DFT results

Q: What does r2SCAN give for ZrPtBe$_2$ [No. 225]?
A: The calculated density is 9.72 g/cc, the decomposition energy (negative if stable) is 158 meV/atom, the cohesive energy is 5.32 eV per atom and the N(E$_F$) is 0.44 per eV per atom.

Q: What does r2SCAN give for CaMgCoH$_5$ [No. 129]?
A: The calculated density is 2.87 g/cc, the decomposition energy (negative if stable) is 20 meV/atom and the cohesive energy is 2.95 eV per atom.

Q: What does r2SCAN give for Sr$_2$Mn$_2$O$_5$ [No. 55]?
A: The calculated density is 5.41 g/cc, the decomposition energy (negative if stable) is -32 meV/atom and the cohesive energy is 5.33 eV per atom.

As measured, RhPS (pyrite type) has a density of 6.14 g/cm³ (298 K, X-ray density).
Task: estimate the r2SCAN result for RhPS [No. 29].
Answer: calculated density 6.06 g/cc, decomposition energy (negative if stable) -215 meV/atom and cohesive energy 4.80 eV per atom

Measurements on La(OH)3 (hexagonal, P63/m) find a density of 4.45 g/cm³.
Q: What does r2SCAN+D4 give for lanthanum hydroxide (La(OH)$_3$) [No. 31]?
A: The calculated density is 4.21 g/cc.

Q: What does r2SCAN+U+rVV10 give for CsCoCl4 [P4/mmm]?
A: The calculated density is 3.29 g/cc, the decomposition energy (negative if stable) is 168 meV/atom and the N(E$_F$) is 0.28 per eV per atom.

Q: What does r2SCAN give for Pd$_6$Al$_2$Ge [No. 189]?
A: The calculated density is 9.63 g/cc, the decomposition energy (negative if stable) is 41 meV/atom, the cohesive energy is 4.65 eV per atom and the N(E$_F$) is 0.34 per eV per atom.

In the lab, AuCl (I41/amd) shows a density of 7.57 g/cm³.
Q: What does r2SCAN+D4 give for gold(I) chloride (AuCl) [No. 11]?
A: The calculated density is 7.72 g/cc and the decomposition energy (negative if stable) is 32 meV/atom.